First-principles data

* low-density a-InGaZnO₄ model with ρ = 5.24 g·cm⁻³, Ga atom (neighbours O at 1.82, 1.82 and 1.87 Å; nearest metal Ga at 2.77 Å; 1.57 Å from the defect) with the most spin in its sphere at an O vacancy (charge +1; the missing O was bonded to 2 Ga and 1 Zn; nearest metals Ga at 1.6 Å, Ga at 1.8 Å, Zn at 2.0 Å, Zn at 3.1 Å and Ga at 3.7 Å): LAK on r2SCAN geometries (remark: not checked against measurements; a learned potential made the glass; the isotropic part lacks core polarization; this form is never the stable one in HSE06) isotropic hyperfine coupling a_iso of gallium-69 867 MHz, principal value of A(⁶⁹Ga) with the smallest magnitude 798 MHz, ⁶⁹Ga hyperfine tensor eigenvalue of second-largest magnitude 803 MHz, principal ⁶⁹Ga HFCC (largest in magnitude) 999 MHz
* glassy Ga₂O₃, Ga atom (neighbours O at 1.86, 1.91, 1.91 and 1.92 Å; nearest metal Ga at 2.82 Å; 1.78 Å from the defect) at an O vacancy holding one H (charge 0; as H on metal; the missing O was bonded to 3 Ga; nearest metals Ga at 1.4 Å, Ga at 1.8 Å, Ga at 2.6 Å, Ga at 3.4 Å and Ga at 3.5 Å): HSE06 on r2SCAN geometries (remark: not checked against measurements; a learned potential made the glass; this method's Ga and In couplings were 30 to 70% too small in two measured radicals; the isotropic part lacks core polarization; this form is never the stable one in HSE06) isotropic hyperfine coupling a_iso of gallium-69 344 MHz, principal value of A(⁶⁹Ga) with the smallest magnitude 312 MHz, ⁶⁹Ga hyperfine tensor eigenvalue of second-largest magnitude 319 MHz, principal ⁶⁹Ga HFCC (largest in magnitude) 402 MHz
* a-GaZnO (Ga:Zn = 1:1), Ga atom (neighbours O at 1.85, 1.86 and 1.87 Å; H at 1.70 Å; nearest metal Ga at 3.06 Å; 1.7 Å from the defect) at an O vacancy holding one H (charge 0; as H on metal; the missing O was bonded to 2 Ga and 1 Zn; nearest metals Ga at 1.8 Å, Ga at 2.0 Å, Zn at 2.4 Å, Ga at 3.6 Å and Ga at 3.7 Å): HSE06 on r2SCAN geometries (remark: not checked against measurements; a learned potential made the glass; this method's Ga and In couplings were 30 to 70% too small in two measured radicals; the isotropic part lacks core polarization; this form is never the stable one in HSE06) isotropic hyperfine coupling a_iso of gallium-69 371 MHz, principal value of A(⁶⁹Ga) with the smallest magnitude 353 MHz, ⁶⁹Ga hyperfine tensor eigenvalue of second-largest magnitude 354 MHz, principal ⁶⁹Ga HFCC (largest in magnitude) 407 MHz
* a-InGaO (In:Ga = 1:5), Ga atom (neighbours O at 1.81, 1.82 and 1.84 Å; nearest metal Ga at 2.74 Å; 2.36 Å from the defect) with the most spin in its sphere at an O vacancy (charge +1; the missing O was bonded to 3 Ga; nearest metals Ga at 1.8 Å, Ga at 2.2 Å, Ga at 2.4 Å, Ga at 3.4 Å and Ga at 3.5 Å): HSE06 on r2SCAN geometries (remark: not checked against measurements; a learned potential made the glass; this method's Ga and In couplings were 30 to 70% too small in two measured radicals; the isotropic part lacks core polarization; this form is never the stable one in HSE06) isotropic hyperfine coupling a_iso of gallium-69 1134 MHz, principal value of A(⁶⁹Ga) with the smallest magnitude 1061 MHz, ⁶⁹Ga hyperfine tensor eigenvalue of second-largest magnitude 1064 MHz, principal ⁶⁹Ga HFCC (largest in magnitude) 1276 MHz
* amorphous oxide with a metal composition of In:Ga:Zn = 1:4:1, Ga atom (neighbours O at 1.91, 1.94, 1.94, 1.94 and 2.03 Å; nearest metal Ga at 2.87 Å; 2.43 Å from the defect) at an O vacancy (charge +1; the missing O was bonded to 2 Ga; nearest metals Ga at 1.9 Å, Ga at 2.4 Å, Zn at 2.7 Å, Ga at 2.9 Å and Zn at 3.0 Å): LAK on r2SCAN geometries (remark: not checked against measurements; a learned potential made the glass; the isotropic part lacks core polarization; this form is never the stable one in HSE06) isotropic hyperfine coupling a_iso of gallium-69 52.1 MHz, principal value of A(⁶⁹Ga) with the smallest magnitude 46.3 MHz, ⁶⁹Ga hyperfine tensor eigenvalue of second-largest magnitude 46.4 MHz, principal ⁶⁹Ga HFCC (largest in magnitude) 63.6 MHz
* amorphous In-Ga-Zn oxide (In:Ga:Zn = 1:2:1), Ga atom (neighbours O at 1.90, 1.94, 1.96, 1.99 and 2.09 Å; nearest metal In at 2.87 Å; 3.3 Å from the defect) at interstitial H (charge 0; as H on metal; nearest metals Zn at 1.7 Å, Ga at 2.5 Å, Ga at 2.8 Å, Ga at 2.9 Å and In at 2.9 Å): LAK on r2SCAN geometries (remark: a learned potential made the glass; the isotropic part lacks core polarization; this form is never the stable one in HSE06) isotropic hyperfine coupling a_iso of gallium-69 -26.5 MHz, principal value of A(⁶⁹Ga) with the smallest magnitude -25.1 MHz, ⁶⁹Ga hyperfine tensor eigenvalue of second-largest magnitude -27.1 MHz, principal ⁶⁹Ga HFCC (largest in magnitude) -27.4 MHz
* amorphous oxide with a metal composition of In:Ga:Zn = 3:2:1, Ga atom (neighbours O at 1.85, 1.88, 1.90 and 2.01 Å; H at 1.84 Å; nearest metal In at 3.05 Å; 1.84 Å from the defect) at interstitial H (charge 0; as H on metal; nearest metals Ga at 1.8 Å, In at 2.0 Å, Zn at 2.4 Å, In at 2.5 Å and Ga at 2.8 Å): HSE06 on r2SCAN geometries (remark: a learned potential made the glass; the structure isn't a minimum in HSE06; this method's Ga and In couplings were 30 to 70% too small in two measured radicals; the isotropic part lacks core polarization; this form is never the stable one in HSE06) isotropic hyperfine coupling a_iso of gallium-69 -118 MHz, principal value of A(⁶⁹Ga) with the smallest magnitude -110 MHz, ⁶⁹Ga hyperfine tensor eigenvalue of second-largest magnitude -120 MHz, principal ⁶⁹Ga HFCC (largest in magnitude) -123 MHz
* amorphous oxide with a metal composition of In:Ga:Zn = 1:3:2, Ga atom (neighbours O at 1.82, 1.82 and 1.83 Å; nearest metal Zn at 2.84 Å; 1.92 Å from the defect) with the most spin in its sphere at an O vacancy (charge +1; the missing O was bonded to 2 Ga and 1 Zn; nearest metals Ga at 1.8 Å, Ga at 1.9 Å, Zn at 2.7 Å, Ga at 3.5 Å and Zn at 3.6 Å): r2SCAN (remark: not checked against measurements; a learned potential made the glass; this method's Ga and In couplings were 30 to 70% too small in two measured radicals; the isotropic part lacks core polarization; this form is never the stable one in HSE06) isotropic hyperfine coupling a_iso of gallium-69 948 MHz, principal value of A(⁶⁹Ga) with the smallest magnitude 892 MHz, ⁶⁹Ga hyperfine tensor eigenvalue of second-largest magnitude 897 MHz, principal ⁶⁹Ga HFCC (largest in magnitude) 1055 MHz
* amorphous Ga-Zn oxide (Ga:Zn = 2:1), Ga atom (neighbours O at 1.84, 1.88, 1.90 and 1.92 Å; nearest metal Ga at 3.02 Å; 6.54 Å from the defect) at an O vacancy (charge +1; the missing O was bonded to 3 Ga; nearest metals Ga at 1.5 Å, Ga at 2.2 Å, Ga at 2.6 Å, Zn at 3.3 Å and Ga at 3.3 Å): LAK on r2SCAN geometries (remark: not checked against measurements; a learned potential made the glass; the isotropic part lacks core polarization; this form is never the stable one in HSE06) isotropic hyperfine coupling a_iso of gallium-69 157 MHz, principal value of A(⁶⁹Ga) with the smallest magnitude 152 MHz, ⁶⁹Ga hyperfine tensor eigenvalue of second-largest magnitude 152 MHz, principal ⁶⁹Ga HFCC (largest in magnitude) 168 MHz
* amorphous Ga-Zn oxide (Ga:Zn = 5:1), Ga atom (neighbours O at 1.89, 1.90, 1.92, 2.04 and 2.07 Å; nearest metal Ga at 2.93 Å; 4.33 Å from the defect) at an O vacancy (charge +1; the missing O was bonded to 3 Ga; nearest metals Ga at 1.8 Å, Ga at 2.0 Å, Ga at 2.3 Å, Ga at 3.2 Å and Ga at 3.7 Å): r2SCAN (remark: not checked against measurements; a learned potential made the glass; this method's Ga and In couplings were 30 to 70% too small in two measured radicals; the isotropic part lacks core polarization; this form is never the stable one in HSE06) isotropic hyperfine coupling a_iso of gallium-69 68.3 MHz, principal value of A(⁶⁹Ga) with the smallest magnitude 66.0 MHz, ⁶⁹Ga hyperfine tensor eigenvalue of second-largest magnitude 66.3 MHz, principal ⁶⁹Ga HFCC (largest in magnitude) 72.7 MHz
* amorphous oxide with a metal composition of In:Ga:Zn = 1:3:6, Ga atom (neighbours O at 1.79, 1.81, 1.86 and 1.92 Å; nearest metal Zn at 2.86 Å; 4.04 Å from the defect) at an O vacancy (charge +1; the missing O was bonded to 1 Ga and 3 Zn; nearest metals Ga at 1.8 Å, Zn at 1.9 Å, Zn at 2.1 Å, Zn at 2.6 Å and Zn at 3.3 Å): LAK on r2SCAN geometries (remark: not checked against measurements; a learned potential made the glass; the isotropic part lacks core polarization; this form is never the stable one in HSE06) isotropic hyperfine coupling a_iso of gallium-69 23.2 MHz, principal value of A(⁶⁹Ga) with the smallest magnitude 21.5 MHz, ⁶⁹Ga hyperfine tensor eigenvalue of second-largest magnitude 21.6 MHz, principal ⁶⁹Ga HFCC (largest in magnitude) 26.3 MHz
* amorphous oxide with a metal composition of In:Ga:Zn = 3:1:1, Ga atom (neighbours O at 1.87, 1.91 and 1.96 Å; nearest metal Ga at 2.89 Å; 1.64 Å from the defect) with the most spin in its sphere at an O vacancy holding one H (charge 0; as H on metal; the missing O was bonded to 3 In and 1 Ga; nearest metals Ga at 1.6 Å, In at 2.3 Å, In at 2.5 Å, In at 3.6 Å and Ga at 3.8 Å): HSE06 on r2SCAN geometries (remark: not checked against measurements; a learned potential made the glass; it may ionize in a larger cell; this method's Ga and In couplings were 30 to 70% too small in two measured radicals; the isotropic part lacks core polarization; this form is never the stable one in HSE06) isotropic hyperfine coupling a_iso of gallium-69 3646 MHz, principal value of A(⁶⁹Ga) with the smallest magnitude 3589 MHz, ⁶⁹Ga hyperfine tensor eigenvalue of second-largest magnitude 3590 MHz, principal ⁶⁹Ga HFCC (largest in magnitude) 3760 MHz